Computed values

According to PET-MAD-S 1.6 (machine-learned potential), HfZrTiN3 [P3m1] (ε_[0001] = +1%, uniaxial) has a strain energy Es of 0.962 meV per atom and a uniaxial stress σ (positive in tension) of 2.753 GPa.

According to GFN1-xTB (tight binding), ordered Sn0.25Si0.75C [P-43m] (ε_[111] = +1.6%, uniaxial) has a strain energy Es of 3.262 meV per atom and a uniaxial stress σ (positive in tension) of 5.566 GPa.

At the Stillinger-Weber (force field) level, Zn5S2Se2Te [I-4m2] (+3% uniaxial strain along [001], other dimensions held) shows a strain energy Es of 6.514 meV per atom and a uniaxial stress σ (positive in tension) of 2.977 GPa.

According to GGA-PBEsol, Co5Pd [R32] (uniaxially strained by -3% along [1-100], zero transverse strain) (remark: doubtful) has a strain energy Es of 12.84 meV per atom.

At the PET-OMat-S+D3(BJ) (machine-learned potential) level, ordered MoSe0.75S1.25 [Cm] (-3.6% biaxial (100) strain at constant perpendicular cell length) shows a strain energy Es of 39.00 meV per atom and a mean biaxial stress (tension positive) of -10.20 GPa.

At the PET-OMat-S (machine-learned potential) level, ZrSiC2 [P3m1] (under biaxial strain of +0.8% in the (0001) plane) shows a strain energy Es of 1.680 meV per atom and a mean biaxial stress (tension positive) of 2.452 GPa.

At the GGA-PBEsol level, 4H-Ag [P63/mmc] (under biaxial strain of -1.2% in the (0001) plane) (remark: doubtful) shows a strain energy Es of 3.375 meV per atom.

At the SevenNet-l3i5 (machine-learned potential) level, Ir11Ni [P-6m2] (ε_[1-100] = +1.2%, uniaxial) shows a strain energy Es of 1.947 meV per atom and a uniaxial stress σ (positive in tension) of 3.601 GPa.

At the GGA-PBE level, B4 ZnO (uniaxially strained by +1% along [0001], zero transverse strain) shows a strain energy Es of 0.659 meV per atom and a uniaxial stress σ (positive in tension) of 1.985 GPa.

At the GGA-PBEsol level, Na2MgGeO4 [C2/m] (+3% biaxial strain in the (001) plane, other dimensions held) shows a strain energy Es of 13.89 meV per atom and a mean biaxial stress (tension positive) of 7.044 GPa.

According to PBE+D3(BJ), InTe [P63/mmc] (ε_[11-20] = -0.8%, uniaxial) has a strain energy Es of 0.318 meV per atom and a uniaxial stress σ (positive in tension) of -0.361 GPa.

At the PET-MAD-S 1.6 (machine-learned potential) level, FeB4 [Pnnm] (under biaxial strain of -0.8% in the (100) plane) shows a strain energy Es of 1.691 meV per atom and a mean biaxial stress (tension positive) of -4.914 GPa.